First-principles data

1. bare monoclinic HfO2(-111), N atom (bonded to H, C and Si, and to Hf of the surface; donating an H bond to O; one of 2 alike) of intact adsorbed SiH2(NHtBu)2, coverage 0.76 per nm²: HSE06 ΔSCF on r2SCAN+rVV10 geometries (remark: not checked against measurements; at best metastable, as a reacted form is lower) core-level N 1s binding-energy shift (relative to N bonded to H, C and Si in gaseous SiH2(NHtBu)2) -0.09 eV
2. SiO2/GaN stack with interfaces on the polar GaN faces, N atom (bonded to 1 Si at 1.68 Å and 3 Ga at 2.05 to 2.07 Å; bonded to the added Si; 1.4 Å into the GaN from the interface at the Ga face (0001) of GaN) at a Ga dangling bond (backed by three N) with Si in place of the Ga (charge +2; 1.3 Å into the GaN from the interface at the Ga face (0001) of GaN) in a stack: HSE06 ΔSCF (remark: atoms' shifts narrowly missed their lab check; one small model of the interface) N 1s BE shift vs. the same atom without the defect 1.90 eV
3. SiO2-covered Si3N4, N atom (bonded to 3 Si at 1.72 to 1.74 Å; 2.5 Å from the defect's centre; 3.2 Å into the amorphous Si3N4 from the interface) at an N dangling bond (backed by two Si) with Se in place of the N (charge 0; 5.6 Å into the amorphous Si3N4 from the interface) in a stack: HSE06 ΔSCF (remark: atoms' shifts narrowly missed their lab check; one small model of the interface) ΔEB(N 1s) referenced to the average line position inside the a-Si3N4 layer without the defect -0.50 eV
4. clean surface of InGaZnO4 in the amorphous phase, N atom (bonded to 2 C and Hf) of intact adsorbed HfCp(NMe2)3, surface coverage 0.86 nm⁻²: PBEsol ΔSCF on r2SCAN+rVV10 geometries (remark: not checked against measurements; one small patch, and a learned potential made the glass) nitrogen 1s core-electron binding-energy shift relative to N bonded to 2 C and Hf in gaseous HfCp(NMe2)3, averaged over 3 such atoms 0.33 eV
5. hydroxyl-covered anatase TiO2(001) with a terminal OH density of 4.7 × 10¹⁴ cm⁻², N atom (in C6H16N2Ti; bonded to 2 C and Ti; one of 2 alike) of the adsorbed product of the step O-H* + O-Ti(NEtMe)3* → (O)2Ti(NEtMe)2* + HNEtMe (earlier: Ti(NEtMe)4 binds at O-H and loses NEtMe as HNEtMe), surface coverage 0.78 nm⁻²: PBEsol ΔSCF on r2SCAN+rVV10 geometries (remark: not checked against measurements; the real surface's full reconstruction is left out; the product may have lower forms) core-level N 1s binding-energy shift (relative to N bonded to 2 C and Ti in gaseous Ti(NEtMe)4) 0.44 eV
6. bare C54-TiSi2(001), N atom (in C9H24N3Ti; bonded to 2 C and Ti; one of 2 alike) of reacted Ti(NEtMe)4 (split into C9H24N3Ti (on Si and Ti) and C3H8N (on Ti)), coverage 0.64 per nm²: RPBE ΔSCF on r2SCAN+rVV10 geometries (remark: not checked against measurements; the thin slab distorts; the surface is metastable, as it has a lower form; other products may be lower) core-level N 1s binding-energy shift (relative to N bonded to 2 C and Ti in gaseous Ti(NEtMe)4, after adding the adsorbate-free surface's work function) -1.07 eV
7. α-cristobalite SiO2(101) with 4.9 single silanols per nm², N atom (in C9H17HfN2O3; bonded to 2 C and Hf; accepting an H bond from O; one of 2 alike) of the adsorbed product of the step O-Hf(C5H5)(NMe2)2* + O3 → O-Hf(C5H5)(NMe2)(NMeCH2-OOOH)* (earlier: HfCp(NMe2)3 binds at O-H and loses NMe2 as HNMe2), coverage 0.61 per nm²: r2SCAN ΔSCF on r2SCAN+rVV10 geometries (remark: not checked against measurements; the product may have lower forms) nitrogen 1s core-electron binding-energy shift relative to N bonded to 2 C and Hf in gaseous HfCp(NMe2)3, averaged over 3 such atoms 0.79 eV, initial-state part of the N 1s shift relative to N bonded to 2 C and Hf in gaseous HfCp(NMe2)3, a mean over 3 such atoms 1.27 eV, final-state effect in the N 1s core-level binding energy shift with respect to N coordinated to 2 C and Hf in gas-phase (C5H5)Hf(NMe2)3, averaged over 3 such atoms -0.48 eV
8. amorphous Al2O3 with a surface OH density of 7.2 nm⁻², N atom (bonded to C and W; accepting an H bond from O) of intact adsorbed W(NtBu)2(NMe2)2, surface coverage 0.45 nm⁻²: r2SCAN ΔSCF on r2SCAN+rVV10 geometries (remark: not checked against measurements; one small patch, and a learned potential made the glass; the surface is metastable, as it has a lower form; at best metastable, as a reacted form is lower) core-level N 1s binding-energy shift (relative to N bonded to C and W in gaseous W(NtBu)2(NMe2)2) 0.23 eV, initial-state part of the N 1s shift (relative to N bonded to C and W in gaseous W(NtBu)2(NMe2)2) 0.89 eV, final-state (screening) part of the N 1s shift (relative to N bonded to C and W in gaseous W(NtBu)2(NMe2)2) -0.66 eV